First-principles data

[DD-RSH-CAM] zinc-blende ZnS [No. 216], Zr on the Zn site: Zr–S nearest-neighbour bond length for charge +2 = 2.41 angstrom, Zr off-site displacement, q = +2 = 0.08 angstrom, Zr–S nearest-neighbour bond length for charge +1 = 2.46 angstrom, Zr off-site displacement, q = +1 = 0.06 angstrom, Zr–S nearest-neighbour bond length for charge 0 = 2.49 angstrom, Zr off-site displacement, q = 0 = 0.00 angstrom